Computed values

According to BEEF-vdW, the (110) facet of VSnO4 (space group I4_1md) (13.9 Å film) has a density of states within about 0.2 eV of the Fermi energy of 0.282 states/eV per atom, a spin polarisation in the vicinity of the Fermi level of 81.31 % and a highest spin moment of any atom of 1.207 Bohr magnetons.
At the HISS level, the (001) facet of orthorhombic calcium metagermanate perovskite (10.5 Å film) shows a theoretical min. direct gap of 4.103 eV.
At the hybrid DFT (HSE06) level, a neutral Ba antisite on the Bi site in BaAgBiS3 (space group P2_1/m) (24-atom cell) (remark: doubtful: a missing or small moment may come from starting with too little spin, or none) shows a theoretical largest energy gap near the Fermi level of 2.050 eV, a net spin magnetisation per cell of 0.000 Bohr magnetons and a highest spin moment of any atom of 0.000 Bohr magnetons.
According to PBEsol+DMFT, Al replacing Ni in MnFeCoNi (space group I-4m2) (20% Al) has a largest lasting magnetic moment of any d shell in the paramagnetic regime of 2.166 Bohr magnetons and a largest instantaneous d-shell moment m_inst of 2.807 Bohr magnetons.
At the mBEEF level, the (110) facet of TaV2Fe3 (space group P4/mmm) (9.9 Å film) shows a density of states within about 0.2 eV of the Fermi energy of 0.701 states/eV per atom.
At the HISS level, Li2UBr6 (space group P-31c) (remark: not the ground state) shows a harmonic mean of the directional hole effective masses of 1.098 m₀ and a highest spin moment of any atom of 1.940 Bohr magnetons.
According to DFT (LDA), the (110) facet of LiMgPdSn (space group F-43m) (9.1 Å film) (remark: doubtful: it includes the strain energy of another functional's geometry) has a surface energy per unit area of 1.03 J/m^2.
According to r²SCAN+rVV10, a neutral N-site vacancy (site 5 of 7) in In4Ga3N7 (space group R3m) (42-atom cell) (remark: doubtful: the moment doesn't fit the electron count, so bands are partly filled on this k-mesh) has a net spin magnetisation per cell of 0.769 Bohr magnetons and a highest spin moment of any atom of 0.050 Bohr magnetons.
At the hybrid DFT (HSE06) level, a neutral Si vacancy (next to 2 Si, 4 Ta and 2 V) in TiTa2VSi8 (space group C2) (36-atom cell) shows a density of states within about 0.4 eV of the Fermi energy of 0.272 states/eV per atom, a spin polarisation in the vicinity of the Fermi level of 0.21 %, a net spin magnetisation per cell of 2.718 Bohr magnetons and a highest spin moment of any atom of 1.028 Bohr magnetons.
At the BEEF-vdW level, Cu replacing Al (site 2 of 2) in strontium dialuminate (space group C2/c) (1 in 16) shows a net spin magnetisation per cell of 2 Bohr magnetons and a highest spin moment of any atom of 0.884 Bohr magnetons.
At the DFT (LDA) level, the (11-20) facet of KBiSTe (space group R3m) (6.4 Å film) shows an IP of 4.34 eV.
According to hybrid DFT (HSE06), the (100) facet of Zn2Ga2Al3 (space group C2/m) (5.7 Å film) has a theoretical band-gap energy of 0.00 eV.
At the DFT (PBEsol) level, a neutral K antisite on the Au site in KNa2Au3P2 (space group R-3m) (32-atom cell, from the pure elements) (remark: doubtful) shows an energy of formation of 1.43 eV.
According to N12, a neutral O-site vacancy (site 1 of 3) in BaSrSiO4 (space group P2_1/m) (28-atom cell) has a theoretical largest energy gap near the Fermi level of 2.956 eV and a theoretical energy separation between the highest filled and lowest empty states of 2.956 eV.
According to v2-sregTM, a neutral Ti antisite on the Rh site (next to 4 Mg, 6 Rh and 4 Ti) in MgTi2Rh3 (space group P4/mmm) (24-atom cell) has a density of states within about 0.4 eV of the Fermi energy of 0.804 states/eV per atom.
At the PET-OMat-S (machine-learned potential) level, Ca2Ir2InSn3 (space group Cm) shows a wavenumber of the lowest-lying optical phonon at the Brillouin zone centre (negative if imaginary) of 69.23 cm⁻¹.